According to r2SCAN with spin–orbit coupling, positive charge carriers (holes) in BaYS2F (P4/mmm) has a thermoelectric power (TEP) at 900 K with doping of 1e+18 per cubic centimetre of 665 μV K⁻¹, a thermoelectric power (TEP) at 900 K with doping of 1e+19 per cubic centimetre of 468 μV K⁻¹, a thermoelectric power (TEP) at 900 K with doping of 1e+20 per cubic centimetre of 280 μV K⁻¹ and a thermoelectric power (TEP) at 900 K with doping of 1e+21 per cubic centimetre of 147 μV K⁻¹.

At the r2SCAN with spin–orbit coupling level, electrons in Mg2ZnP2 (P3m1) shows a thermoelectric power (TEP) at 900 K with doping of 1e+18 per cubic centimetre of -653 μV K⁻¹, a thermoelectric power (TEP) at 900 K with doping of 1e+19 per cubic centimetre of -456 μV K⁻¹, a thermoelectric power (TEP) at 900 K with doping of 1e+20 per cubic centimetre of -265 μV K⁻¹ and a thermoelectric power (TEP) at 900 K with doping of 1e+21 per cubic centimetre of -112 μV K⁻¹.

According to HSE06 with spin–orbit coupling, positive charge carriers (holes) in BaLa2TiN4 (Cmcm) has a thermoelectric power (TEP) at 900 K with doping of 1e+18 per cubic centimetre of 800 μV K⁻¹, a thermoelectric power (TEP) at 900 K with doping of 1e+19 per cubic centimetre of 601 μV K⁻¹, a thermoelectric power (TEP) at 900 K with doping of 1e+20 per cubic centimetre of 403 μV K⁻¹ and a thermoelectric power (TEP) at 900 K with doping of 1e+21 per cubic centimetre of 207 μV K⁻¹.

According to r2SCAN with spin–orbit coupling, positive charge carriers (holes) in YbMg2Sb2 (P-3m1) (remark: The undoped crystal's own electrons and holes change the coefficient by 10 μV/K or more up to 10²¹ per cm³ at 300 K, up to 10²¹ at 600 K and up to 10²¹ at 900 K, and the second set's often at heavier doping and lower temperature too. Those values, of which some even have their sign reversed, hang on the overlap, and on giving electrons and holes the same relaxation time. r2SCAN can close a real gap. HSE06 gives these bands a gap of 0.65 eV; The holes are so heavy that they may hop rather than move in bands, which the calculation assumes) has a thermoelectric power (TEP) at 900 K with doping of 1e+18 per cubic centimetre of -81 μV K⁻¹, a thermoelectric power (TEP) at 900 K with doping of 1e+19 per cubic centimetre of -81 μV K⁻¹, a thermoelectric power (TEP) at 900 K with doping of 1e+20 per cubic centimetre of -82 μV K⁻¹ and a thermoelectric power (TEP) at 900 K with doping of 1e+21 per cubic centimetre of -91 μV K⁻¹.